DFT results

formula; space group; functional; volume [Å³ per atom]
PbHgSeTe; #10; PET-MAD-S 1.6 (machine-learned potential); 29.8